First-principles data

1. N_O in low-density a-InGaZnO4 (5.53 g/cm³), O site originally coordinated by two Zn at 1.84 and 1.87 Å and one In at 2.11 Å: HSE06 (remark: a learned potential made the glass; not checked against measurements, and a related check on crystals missed; a single hole may be bound too weakly; one site in one model; may include the glass's own relaxation) effective correlation energy U -0.03 eV